{"formula": "low quartz (SiO₂)", "case": "N-Cu pair (N_{O}–Cuᵢ), charge -1, spin 1/2, about C1 symmetry, nucleus: O with 2 Si at 1.60 to 1.65 Å, 3.37 Å from the atom with the most spin", "xc": "PBEsol on HSE06 geometries", "remark": "this charge is never the stable one", "isotropic ¹⁷O hyperfine coupling a [MHz]": -14.7, "axial ¹⁷O hyperfine coupling b (A∥ = a + 2b) [MHz]": -2.53, "quadrupole coupling eQVzz/h of ¹⁷O [MHz]": -5.08, "net spin on the atom (in its Voronoi cell) [electrons]": 0.019}
{"formula": "monoclinic HfO2", "sg": "P21/c", "case": "Au on Hf's site, charge -2, spin 1/2, about C1 symmetry, nucleus: O with 4 Hf at 2.10 to 2.29 Å, 4.47 Å from the atom with the most spin", "xc": "HSE06", "isotropic ¹⁷O hyperfine coupling a [MHz]": -5.40, "axial ¹⁷O hyperfine coupling b (A∥ = a + 2b) [MHz]": -1.68, "quadrupole coupling eQVzz/h of ¹⁷O [MHz]": -0.69, "field-gradient asymmetry η": 0.34, "net spin on the atom (in its Voronoi cell) [electrons]": 0.010, "net s spin on the atom (in its PAW sphere) [electrons]": 0.001}